First-principles data

Within RPBE on rescaled PBEsol geometries, decohesion between adjacent (100) planes in cobalt (Co) in No. 225 (bulk interplanar distance at the cut d = 1.73 Å) (remark: not checked against measurements) is found to have a relaxed W_sep (1×1 cell, total for the two surfaces) of 4.44 J/m2, an ideal work of separation W_sep to create two unrelaxed surfaces of 4.50 J/m2 and a rigid-block cohesive strength estimated at the separation of maximum traction in PBEsol of 30.6 GPa.
An O atom (neighbours Ga at 1.85 Å (which has 4 O), Zn at 1.89 Å (2 O), Zn at 1.90 Å (4 O); 3.25 Å from the defect) at an O vacancy holding one H (charge 0; as H on metal; the missing O was bonded to 1 Ga and 3 Zn; nearest metals Zn at 1.6 Å, Zn at 1.7 Å, Zn at 1.8 Å, Zn at 3.5 Å and Zn at 3.5 Å) in amorphous In-Ga-Zn oxide (In:Ga:Zn = 1:3:6) was studied in LAK on r2SCAN geometries (remark: a learned potential made the glass; this form is never the stable one in HSE06), where its s-orbital spin population in the atom's PAW sphere equals 0.006 electrons and its p spin population ρ_p inside the atom's PAW sphere equals 0.049 electrons.
wurtzite Al0.67Sc0.33N with substitutional Zn on 6.25% of cations, charge-compensated by N vacancies on 2.08% of the N sublattice (no applied stress, one SQS realization with cell contents Al29Sc16Zn3N47) was studied in r2SCAN+rVV10 (remark: this method missed its lab check), where its thickness coupling coefficient kt² equals 21.5 %.
Within RPBE, O at the asymmetric 70° grain boundary (10 -6 -4 1)/(8 -6 -2 -9) in hcp Ru (lowest arrangement found, 3.97 solute atoms per nm²) (remark: not checked against measurements; the solute changed the boundary's structure; a lower structure may exist) is found to have a ΔE_seg averaged per solute atom, reference most stable site in bulk Ru (negative = bound) of -2.62 eV.
Within ωB97M-V//ωB97X-D3(BJ), the gas-phase dissociative electron attachment e⁻ + SiF(OH)3 → Si(OH)3⁻ + F (remark: not checked against measurements) is found to have a thermochemical threshold at 0 K of 5.62 eV.
Bis(tert-butylimido)bis(dimethylamido)molybdenum adsorbed on a full inhibitor layer of acetylacetone (enol) (bound by Hacac + NH2* → C5H7O2* + NH3; 3.4 per nm²), less one molecule per cell, on amorphous Si3N4, surface groups: 4.3 NH2/nm² + 4.3 NH/nm² (1.16 nm² of surface per supercell) was studied in transition-state theory on optB88-vdW//r2SCAN+rVV10 (remark: not checked against measurements; crowded by its periodic images; one patch of a glass that a learned potential made; the slab has a lower form; with estimated vibrations), where its E_a(molecular desorption, 250 °C) in the Arrhenius rate law equals 1.10 eV, its log10 of the molecular desorption rate constant in s⁻¹ at 150 °C equals 6.6, its log10 of the molecular desorption rate constant in s⁻¹ at 250 °C equals 9.1 and its log10 of the molecular desorption rate constant in s⁻¹ at 350 °C equals 10.8.
Within r2SCAN+rVV10, polar orthorhombic (Pca21) Hf0.5Zr0.5O2 with Ti on 6.25% of the cation sites ((001) film at +2% biaxial strain, one quasi-random Hf15Zr15Ti2O64 cell) (remark: not checked against measurements) is found to have an average clamped static dielectric constant of 27.4, a static dielectric constant normal to the film at fixed strain of 28.6, a mean electronic dielectric constant of 4.98, a κ along the long axis a (static, fixed strain) of 22.1, an ε_22(0), electronic plus ionic, at fixed strain of 31.5 and a polar-axis (c) static dielectric constant, strain-clamped of 28.6.
Within HSE06 on r2SCAN+rVV10 geometries, O-deficient Sc-doped monoclinic HfO2 (P21/c), 6.25% of cations replaced by Sc, 1.56% of O sites vacant to balance the dopant and 1.56% more vacant and uncompensated (no applied stress, one SQS realization with cell contents Hf30Sc2O62) (remark: not checked against measurements) is found to have a calculated band gap (counting any defect levels) of 2.6 eV.
Within r²SCAN, zinc blende AlN with Gd on 16.7% of the cation sites (stress-free, one quasi-random Al40Gd8N48 cell) (remark: not checked against measurements) is found to have a ΔE relative to wurtzite of 73.9 meV per formula unit.
Within transition-state theory on optB88-vdW//r2SCAN+rVV10, the reaction O-H* + HfCpCl3 → O-HfCl3* + CpH (HfCpCl3 = trichloro(cyclopentadienyl)hafnium) on a-HfO2 (6.7 OH/nm²) (1.19 nm² slab cell, gas phase at 10 Pa) (remark: r2SCAN+rVV10 missed its lab check on sticking probabilities; one patch of a glass that a learned potential made) is found to have a base-10 logarithm of the per-site net rate in s⁻¹ at 150 °C, assuming no competing reactions of 3.0, a base-10 logarithm of the per-site net rate in s⁻¹ at 250 °C, assuming no competing reactions of 4.0, a base-10 logarithm of the per-site net rate in s⁻¹ at 350 °C, assuming no competing reactions of 4.1 and a base-10 logarithm of the per-site net rate in s⁻¹ at 450 °C, assuming no competing reactions of 4.0.
perovskite-phase SrTiO3 with 2 aluminum substituted for titanium and 1 oxygen vacancy for every 8 formula units (lowest arrangement found, stress-free, space group Amm2) was studied in r2SCAN+rVV10 (remark: not checked against measurements; its symmetry isn't settled), where its mean distance between strontium and its coordinating neighbours equals 2.731 Å, its min. Sr bond length equals 2.669 Å, its CN_eff(Sr) equals 11.4, its maximum displacement d_max of Sr from its ideal site equals 0.03 Å, its mean distance between titanium and its coordinating neighbours equals 1.948 Å and its min. Ti bond length equals 1.921 Å.
rock salt AlN with Er on 4.17% of the cation sites (stress-free, one quasi-random Al46Er2N48 cell) was studied in HSE06 on r2SCAN+rVV10 geometries (remark: not checked against measurements; 4f levels left out), where its VBO vs. wurtzite phase, anion-site alignment equals 0.94 eV and its CBM relative to wurtzite CBM (aligned at the anions) equals 0.80 eV.
Within HSE, Re on Ga's site in InGaZnO4 in P2/m (Ga and Zn ordered in rows, charge +3, spin 1/2, about Cs symmetry, nucleus: In with 6 O at 2.11 to 2.36 Å, 3.72 Å from the atom with the most spin, mean of 2 alike) (remark: the sign means little, as η is near 1) is found to have a quadrupolar coupling constant C_Q of ¹¹⁵In of 188 MHz and an electric field gradient asymmetry parameter of 0.91.
the gas-phase ligand exchange RuCp2 + Al(CH3)3 → Ru(CH3)Cp + Al(CH3)2Cp was studied in ωB97X-D3(BJ), where its length of the reacting Ru–C bond in the first reactant equals 2.17 Å, its Mayer's bond order for the reacting ruthenium-carbon bond in the first-listed reactant equals 2.44, its first reactant's Hirshfeld charge on ruthenium equals 0.30 e, its reacting Al-C bond distance in reactant 2 equals 1.96 Å, its Al-C Mayer BO (reacting bond, reactant 2) equals 1.05 and its Hirshfeld partial charge on the Al atom of the second reactant equals 0.59 e.
Within r2SCAN ΔSCF on r2SCAN+rVV10 geometries, an N atom (bonded to 2 C and Hf; one of 2 alike) of intact adsorbed Hf(NEtMe)4 on dehydrated a-SiO2 surface carrying free OH groups (1.4 per nm²) alongside strained, exposed Si atoms (θ = 0.69 nm⁻²) (remark: not checked against measurements; one small patch, and a learned potential made the glass; the surface is metastable, as it has a lower form; at best metastable, as a reacted form is lower) is found to have a change in N 1s binding energy from its value for N bonded to 2 C and one Hf in tetrakis(ethylmethylamido)hafnium(IV) vapour of 0.29 eV, an initial-state contribution to the N 1s core-level shift relative to N bonded to 2 C and Hf in gas-phase Hf(NEtMe)4 of 0.91 eV and a final-state component of ΔBE(N 1s) vs. N bound to 2 C and Hf in Hf(NEtMe)4(g) of -0.62 eV.
polar orthorhombic (Pca21) Hf0.5Zr0.5O2 with In on 12.5% of the cation sites and Ta on 12.5% of the cation sites (stress-free, one quasi-random Hf12Zr12In4Ta4O64 cell, uniform polarization reversal through the tetragonal structure) was studied in HSE06 on r2SCAN+rVV10 geometries, where its calculated band gap (at the transition state) equals 5.4 eV.
Within rev-vdW-DF2//r2SCAN+rVV10, the reaction O(surface) + F2(g) → 2 F(surface) + 1/2 O2(g) on initially bare monoclinic ZrO2(-111), after replacing 1.5 O per nm² by 2 F each (1.33 nm² cell) (remark: not checked against measurements) is found to have a mean energy of reaction for building up this coverage from zero of -5.29 eV.
Within PBEsol + Boltzmann transport, LuCd2 in P6/mmm (remark: the same calculation in r2SCAN missed its lab check; the phonons aren't converged; the lattice has imaginary phonons at 295 K in one or more functionals) is found to have a phonon-limited electrical resistivity along a at 673 K of 40.7 μΩ cm, a c-axis phonon-limited resistivity at 673 K of 30.1 μΩ cm and a direction-averaged phonon-limited resistivity at 673 K of 36.4 μΩ cm.
the aqueous oxidation of the Si-H bond of Si(NH2)3-H (a cluster model of hydrogen-rich nitride or polysilazane) by HO2⁻ (3 extra explicit H2O, [etchant] = 1 M, multistep oxidation pathway) was studied in ωB97M-V/C-PCM//B3LYP-D4 (remark: this method missed its lab check; probably too high, as this functional overestimates saddles with a long O-O bond), where its second transition-state free energy at 25 °C for oxygen–hydrogen bond formation with hydrogen transfer and cleavage of the Si–H and O–O bonds, referenced to infinitely separated reactants equals 67.7 kJ/mol.
Within LAK with a full core hole on r2SCAN geometries, an O atom (neighbours Ga at 1.92 Å (which has 5 O), Zn at 2.00 Å (4 O), In at 2.04 Å (5 O)) in amorphous In-Ga-Zn oxide (In:Ga:Zn = 2:1:2) (defect-free, quenched sample 2, 1 eV broadening, energy scale calibrated to ZnO's measured peak) (remark: such values missed their lab check; a learned potential made the glass) is found to have an O K-edge onset energy (σ = 0.25 Mb) of 531.34 eV, a spectral centroid E_c of the oxygen K-edge absorption in the range 528 to 548 eV of 538.67 eV, an O K-edge XANES peak energy (peak 1 of 4) of 534.2 eV, a hν at the 2nd of 4 O K-edge absorption maxima of 537.8 eV, an oxygen K-edge NEXAFS peak position (3rd peak out of 4) of 540.1 eV and an O K-edge XANES peak energy (peak 4 of 4) of 544.6 eV.
Hf-doped layered hexagonal GaN with charge-compensating cation vacancies (Hf on 18.8%, vacancies on 6.25% of cation sites), layers held flat (no applied stress, one SQS realization with cell contents Ga36Hf9N48) was studied in r²SCAN (remark: not checked against measurements), where its ΔE relative to wurtzite equals 240.1 meV per formula unit.
H at a vacancy trap on the N sublattice of tantalum mononitride (TaN) in No. 189 (5 Ta and 2 N around the hydrogen atom) was studied in r²SCAN, where its net Bader charge of hydrogen equals -0.62 e and its hydrogen atomic volume V from Bader partitioning equals 4.7 Å^3.
Within harmonic transition-state theory on r2SCAN+rVV10//rev-vdW-DF2, the reaction CH3N(C)CH2* → CH3NC* + CH2* on Al/Co-terminated CoAl(110) (remark: the same calculation in rev-vdW-DF2 missed its lab check on barriers; the energy of spin polarization is rev-vdW-DF2's; the program warned about an electronic state; the slab's lower magnetic state isn't used) is found to have a log10 of the rate constant of the forward reaction in s⁻¹ at 200 °C of 3.9, a log10 of the rate constant of the forward reaction in s⁻¹ at 300 °C of 5.6, a log10 of the rate constant of the forward reaction in s⁻¹ at 400 °C of 6.7 and a log10 of the backward rate constant in site⁻¹ s⁻¹ at 300 °C and unit coverages of -1.4.
Within r2SCAN+rVV10 with HSE06 band edges, a Ti_Al center in ordered In0.75Al0.25As in No. 215 (alloy with an ordered atomic arrangement) (remark: this method missed its lab check on levels) is found to have a 0–0 transition energy for hole capture starting from charge state 0 of 0.80 eV, a Franck-Condon shift d_FC for capture of a hole by a center of charge 0 of 0.12 eV and a luminescence band width at room temperature for capture of a hole by the defect with charge 0 of 0.18 eV.